According to r2SCAN shifted to the HSE06 gap, BiSrF₇ (space group P2₁/m, No. 11) has a refractive index at 589 nm (along b) of 1.61, a refractive index at 589 nm (at 19° from a) of 1.63 and a refractive index at 589 nm (at 23° from c) of 1.64.

According to r2SCAN shifted to the HSE06 gap, LiAgP2 (space group Cc) has a refractive index at 589 nm (at 21° from a) of 3.94, a refractive index at 589 nm (along b) of 4.39 and a refractive index at 589 nm (at 55° from c) of 4.29.

At the r2SCAN+U shifted to the HSE06 gap level, Mn2TiV3(PO4)6 (space group P1) shows a refractive index at 589 nm (at 42° from c) of 1.74, a refractive index at 589 nm (at 49° from c) of 1.83 and a refractive index at 589 nm (at 32° from b) of 1.87.

At the r2SCAN+rVV10 shifted to the HSE06 gap level, Bi₂TlNaCs₂ (space group Ibam, No. 72) shows a refractive index at 589 nm (along a) of 3.10, a refractive index at 589 nm (along b) of 3.12 and a refractive index at 589 nm (along c) of 2.54.

According to r2SCAN shifted to the HSE06 gap with spin–orbit coupling, LaRbPo₂ (space group R3̄m, No. 166) has a refractive index at 589 nm (across c) of 3.74 and a refractive index at 589 nm (along c) of 3.01.

According to r2SCAN+rVV10 shifted to the HSE06 gap, Re₂TlCsO₈ (space group P3̄m1, No. 164) has a refractive index at 589 nm (across c) of 1.82 and a refractive index at 589 nm (along c) of 1.80.

At the r2SCAN+rVV10 shifted to the HSE06 gap level, wurtzite CdTe shows a refractive index at 589 nm (across c) of 2.94 and a refractive index at 589 nm (along c) of 2.97. In the lab, CdTe (F-43m) shows a refractive index of 2.84 (single crystal, infrared) and a refractive index of 2.67 (infrared).

At the r2SCAN+rVV10 shifted to the HSE06 gap level, Se (space group Cc, No. 9) shows a refractive index at 589 nm (along b) of 2.64, a refractive index at 589 nm (at 12° from a) of 2.81 and a refractive index at 589 nm (at 15° from c) of 3.18. Experimentally, Se (hexagonal, P3121) has a refractive index of 2.5 (in the basal plane, absorption-edge study).

According to r2SCAN+rVV10 shifted to the HSE06 gap, BiLi₂Fr (space group Pmmn, No. 59) has a refractive index at 589 nm (along a) of 3.49, a refractive index at 589 nm (along b) of 3.22 and a refractive index at 589 nm (along c) of 2.95.

According to r2SCAN+rVV10 shifted to the HSE06 gap, Au₂ZnI₄ (space group I4̄2m, No. 121) has a refractive index at 589 nm (across c) of 2.71 and a refractive index at 589 nm (along c) of 2.55.

According to r2SCAN+rVV10 shifted to the HSE06 gap, C8H8N2O2 (space group P-1) has a refractive index at 589 nm (at 35° from b) of 1.53, a refractive index at 589 nm (at 37° from a) of 1.99 and a refractive index at 589 nm (at 47° from c) of 2.21.

According to r2SCAN+rVV10 shifted to the HSE06 gap, CsPbTaO4 (space group P21/m) has a refractive index at 589 nm (at 39° from c) of 1.91, a refractive index at 589 nm (along b) of 1.97 and a refractive index at 589 nm (at 13° from a) of 1.98.

According to r2SCAN+rVV10 shifted to the HSE06 gap, MgGeI₄ (space group C2/m, No. 12) has a refractive index at 589 nm (nearly perpendicular to the bc plane) of 2.52, a refractive index at 589 nm (at 8° from c) of 2.65 and a refractive index at 589 nm (along b) of 2.67.

According to r2SCAN shifted to the HSE06 gap, TiO2 (space group Pnma) has a refractive index at 589 nm (along a) of 2.43, a refractive index at 589 nm (along b) of 2.60 and a refractive index at 589 nm (along c) of 2.35. Measurements on TiO2 (rutile, P42/mnm) find a refractive index of 2.616 (at 589.3 nm, in the basal plane, 293 K) and a refractive index of 2.8 (at 780 nm, along c).

According to r2SCAN+rVV10 shifted to the HSE06 gap, C₄H₈N₄O₂ (space group P1̄, No. 2) has a refractive index at 589 nm (at 33° from a) of 1.48, a refractive index at 589 nm (at 31° from b) of 1.84 and a refractive index at 589 nm (at 31° from c) of 1.96.

At the r2SCAN shifted to the HSE06 gap level, PaEuO₄ (space group R3̄m, No. 166) shows a refractive index at 589 nm (across c) of 2.07 and a refractive index at 589 nm (along c) of 2.14.